At the r²SCAN level, orthorhombic Fe6Sr4TeO16 [Fmm2] shows a largest local magnetic moment (spin contribution) of 3.950 Bohr magnetons.